Calculated properties

type-VIII clathrate Sn by r2SCAN+rVV10 => calculated band gap 0.9 eV [observed: Sn (α): band gap 0.0 eV (300 K, direct)]
Hf₃TiPoTe [P4mm] by r2SCAN+D4 => total magnetic moment per atom 0.0 Bohr magnetons per atom
Ni3ZnB [Pm-3m] by r²SCAN => ΔHf -0.1 eV/atom
W3Ir2ZnC [Fd-3m], (100) surface by GGA-PBEsol => surface energy σ 2.6 J m-2